Crystal, Space group, Method, Result
GaCuHf, P-6m2, PET-OMat-S (machine-learned potential), "elastic constant C44 86.47 GPa; ω_max(Γ) of the simulation cell 248.7 1/cm; Voigt-Reuss-Hill Poisson ratio ν_VRH 0.253; isotropic aggregate V_P 4.593 km s⁻¹; speed of sound (shear waves, polycrystal) 2.641 km s⁻¹; Debye temperature Θ_D from the average sound velocity 344.0 K"
Hf2PtNiGe2, P-4m2, PET-OMat-S (machine-learned potential), "elastic constant C44 79.04 GPa; Voigt-Reuss-Hill Poisson ratio ν_VRH 0.292; isotropic aggregate V_P 4.532 km s⁻¹; speed of sound (shear waves, polycrystal) 2.456 km s⁻¹; Debye temperature Θ_D from the average sound velocity 310.2 K"
PtTiZr2, P4/mmm, PET-OMAD-S (machine-learned potential), "elastic constant C44 62.12 GPa; Voigt-Reuss-Hill Poisson ratio ν_VRH 0.357; isotropic aggregate V_P 4.290 km s⁻¹; speed of sound (shear waves, polycrystal) 2.025 km s⁻¹; Debye temperature Θ_D from the average sound velocity 256.0 K"
In5N3P2, R3m, PET-MAD-S 1.6 (machine-learned potential), "elastic constant C44 33.12 GPa; Voigt-Reuss-Hill Poisson ratio ν_VRH 0.318; empirically estimated Vickers hardness 6.063 GPa; isotropic aggregate V_P 5.071 km s⁻¹; speed of sound (shear waves, polycrystal) 2.618 km s⁻¹; Debye temperature Θ_D from the average sound velocity 325.8 K"
MgAs2, I4122, PBEsol, elastic constant C44 22.38 GPa; ω_max(Γ) of the simulation cell 300.7 1/cm; Voigt-Reuss-Hill Poisson ratio ν_VRH 0.325
Ti2NiGa, P4/mmm, HSE06, elastic constant C44 83.79 GPa
YMn2O6, P-31m, SevenNet-0 (machine-learned potential), "elastic constant C44 58.84 GPa; Voigt-Reuss-Hill Poisson ratio ν_VRH 0.315; isotropic aggregate V_P 6.769 km s⁻¹; speed of sound (shear waves, polycrystal) 3.522 km s⁻¹; Debye temperature Θ_D from the average sound velocity 515.8 K"
Al3Co2, P-3m1, SevenNet-l3i5 (machine-learned potential), "elastic constant C44 72.23 GPa; Voigt-Reuss-Hill Poisson ratio ν_VRH 0.296; isotropic aggregate V_P 7.221 km s⁻¹; speed of sound (shear waves, polycrystal) 3.883 km s⁻¹; Debye temperature Θ_D from the average sound velocity 539.7 K"
Th2As2Se, P-3m1, SevenNet-0 (machine-learned potential), "elastic constant C44 20.71 GPa; Voigt-Reuss-Hill Poisson ratio ν_VRH 0.419; isotropic aggregate V_P 3.554 km s⁻¹; speed of sound (shear waves, polycrystal) 1.328 km s⁻¹; Debye temperature Θ_D from the average sound velocity 148.5 K"
AgMgP, P4/nmm, PBEsol, "elastic constant C44 39.23 GPa; Voigt-Reuss-Hill Poisson ratio ν_VRH 0.319; isotropic aggregate V_P 5.104 km s⁻¹; speed of sound (shear waves, polycrystal) 2.632 km s⁻¹; Debye temperature Θ_D from the average sound velocity 339.2 K"
LuSc2Ga2N5, R-3m, PET-OMAD-S (machine-learned potential), "elastic constant C44 82.70 GPa; Voigt-Reuss-Hill Poisson ratio ν_VRH 0.279; isotropic aggregate V_P 6.742 km s⁻¹; speed of sound (shear waves, polycrystal) 3.732 km s⁻¹; Debye temperature Θ_D from the average sound velocity 560.8 K"
Al3Cu4Rh, P3m1, MACE-MPA-0 (machine-learned potential), "elastic constant C44 42.21 GPa; Voigt-Reuss-Hill Poisson ratio ν_VRH 0.332; isotropic aggregate V_P 5.193 km s⁻¹; speed of sound (shear waves, polycrystal) 2.602 km s⁻¹; Debye temperature Θ_D from the average sound velocity 364.5 K"
ZnRu3, P4/mmm, MACE-MPA-0 (machine-learned potential), "elastic constant C44 145.5 GPa; Voigt-Reuss-Hill Poisson ratio ν_VRH 0.301; isotropic aggregate V_P 5.846 km s⁻¹; speed of sound (shear waves, polycrystal) 3.121 km s⁻¹; Debye temperature Θ_D from the average sound velocity 431.4 K"
half-Heusler RuZrTe, -, LDA, "elastic constant C44 66.22 GPa; Voigt-Reuss-Hill Poisson ratio ν_VRH 0.318; isotropic aggregate V_P 5.376 km s⁻¹; speed of sound (shear waves, polycrystal) 2.778 km s⁻¹; Debye temperature Θ_D from the average sound velocity 341.0 K"
InB5Sb6, P3m1, PET-OMAD-S (machine-learned potential), elastic constant C44 8.57 GPa; Voigt-Reuss-Hill Poisson ratio ν_VRH 0.353
AuTi4C2S, P-6m2, MACE-MPA-0 (machine-learned potential), "elastic constant C44 46.62 GPa; Voigt-Reuss-Hill Poisson ratio ν_VRH 0.295; isotropic aggregate V_P 5.726 km s⁻¹; speed of sound (shear waves, polycrystal) 3.085 km s⁻¹; Debye temperature Θ_D from the average sound velocity 432.6 K"
AlMoMnW, F-43m, HSE06, "elastic constant C44 132.0 GPa; highest spin magnetic moment among all atomic sites 4.064 Bohr magnetons; Voigt-Reuss-Hill Poisson ratio ν_VRH 0.325; isotropic aggregate V_P 5.426 km s⁻¹; speed of sound (shear waves, polycrystal) 2.764 km s⁻¹; Debye temperature Θ_D from the average sound velocity 372.1 K"
Ga4ScN5, I4/m, PET-MAD-S 1.6 (machine-learned potential), "elastic constant C44 187.1 GPa; Voigt-Reuss-Hill Poisson ratio ν_VRH 0.249; isotropic aggregate V_P 8.018 km s⁻¹; speed of sound (shear waves, polycrystal) 4.634 km s⁻¹; Debye temperature Θ_D from the average sound velocity 716.9 K"
Mg5OSe4, I-4m2, MACE-MPA-0+D3(BJ) (machine-learned potential), "elastic constant C44 18.38 GPa; Voigt-Reuss-Hill Poisson ratio ν_VRH 0.326; isotropic aggregate V_P 4.868 km s⁻¹; speed of sound (shear waves, polycrystal) 2.476 km s⁻¹; Debye temperature Θ_D from the average sound velocity 295.9 K"
SrN2, I4/mmm, PET-OMAD-S (machine-learned potential), "elastic constant C44 13.15 GPa; Voigt-Reuss-Hill Poisson ratio ν_VRH 0.339; isotropic aggregate V_P 5.155 km s⁻¹; speed of sound (shear waves, polycrystal) 2.545 km s⁻¹; Debye temperature Θ_D from the average sound velocity 347.0 K"
MgTi2Rh3, P4/mmm, PET-OMat-S (machine-learned potential), "elastic constant C44 62.83 GPa; Voigt-Reuss-Hill Poisson ratio ν_VRH 0.373; isotropic aggregate V_P 4.952 km s⁻¹; speed of sound (shear waves, polycrystal) 2.229 km s⁻¹; Debye temperature Θ_D from the average sound velocity 302.6 K"
Al2GaN2P, P3m1, SevenNet-l3i5 (machine-learned potential), "elastic constant C44 39.35 GPa; Voigt-Reuss-Hill Poisson ratio ν_VRH 0.324; empirically estimated Vickers hardness 6.486 GPa; isotropic aggregate V_P 6.667 km s⁻¹; speed of sound (shear waves, polycrystal) 3.405 km s⁻¹; Debye temperature Θ_D from the average sound velocity 475.3 K"
Sc3Ir2Ga, P4/mmm, HSE06, "elastic constant C44 99.03 GPa; Voigt-Reuss-Hill Poisson ratio ν_VRH 0.274; isotropic aggregate V_P 4.944 km s⁻¹; speed of sound (shear waves, polycrystal) 2.759 km s⁻¹; Debye temperature Θ_D from the average sound velocity 354.4 K"
Ba2Zn3Ag, R-3m, SevenNet-l3i5 (machine-learned potential), "elastic constant C44 14.20 GPa; Voigt-Reuss-Hill Poisson ratio ν_VRH 0.357; isotropic aggregate V_P 2.755 km s⁻¹; speed of sound (shear waves, polycrystal) 1.299 km s⁻¹; Debye temperature Θ_D from the average sound velocity 146.9 K"
Ta2ZrSi2, P4/mbm, PET-OMAD-S (machine-learned potential), "elastic constant C44 118.0 GPa; Voigt-Reuss-Hill Poisson ratio ν_VRH 0.233; isotropic aggregate V_P 5.556 km s⁻¹; speed of sound (shear waves, polycrystal) 3.278 km s⁻¹; Debye temperature Θ_D from the average sound velocity 426.7 K"
AuY4La, P4/mmm, SevenNet-0 (machine-learned potential), "elastic constant C44 5.83 GPa; Voigt-Reuss-Hill Poisson ratio ν_VRH 0.418; isotropic aggregate V_P 2.997 km s⁻¹; speed of sound (shear waves, polycrystal) 1.127 km s⁻¹; Debye temperature Θ_D from the average sound velocity 121.9 K"
In2AuBaSi, I4mm, PET-OMat-S (machine-learned potential), "elastic constant C44 33.78 GPa; Voigt-Reuss-Hill Poisson ratio ν_VRH 0.281; isotropic aggregate V_P 3.344 km s⁻¹; speed of sound (shear waves, polycrystal) 1.845 km s⁻¹; Debye temperature Θ_D from the average sound velocity 206.6 K"
HfZrTiN3, P3m1, PET-OMat-S (machine-learned potential), "elastic constant C44 168.3 GPa; Voigt-Reuss-Hill Poisson ratio ν_VRH 0.254; isotropic aggregate V_P 6.986 km s⁻¹; speed of sound (shear waves, polycrystal) 4.013 km s⁻¹; Debye temperature Θ_D from the average sound velocity 593.5 K"
In2Ga3As4P, I-4m2, PET-MAD-S 1.6 (machine-learned potential), "elastic constant C44 45.75 GPa; Voigt-Reuss-Hill Poisson ratio ν_VRH 0.259; empirically estimated Vickers hardness 5.310 GPa; isotropic aggregate V_P 4.551 km s⁻¹; speed of sound (shear waves, polycrystal) 2.596 km s⁻¹; Debye temperature Θ_D from the average sound velocity 295.8 K"
Ga7P2As2Sb3, I-4m2, PBEsol, "elastic constant C44 46.93 GPa; Voigt-Reuss-Hill Poisson ratio ν_VRH 0.251; empirically estimated Vickers hardness 5.715 GPa; isotropic aggregate V_P 4.677 km s⁻¹; speed of sound (shear waves, polycrystal) 2.696 km s⁻¹; Debye temperature Θ_D from the average sound velocity 307.9 K"
Sr2TeF2, I4/mmm, PET-MAD-S 1.6 (machine-learned potential), "elastic constant C44 28.02 GPa; Voigt-Reuss-Hill Poisson ratio ν_VRH 0.242; isotropic aggregate V_P 4.354 km s⁻¹; speed of sound (shear waves, polycrystal) 2.542 km s⁻¹; Debye temperature Θ_D from the average sound velocity 296.3 K"
RhPt5, P-62m, PET-OMat-S (machine-learned potential), "elastic constant C44 19.81 GPa; Voigt-Reuss-Hill Poisson ratio ν_VRH 0.418; isotropic aggregate V_P 3.832 km s⁻¹; speed of sound (shear waves, polycrystal) 1.440 km s⁻¹; Debye temperature Θ_D from the average sound velocity 195.4 K"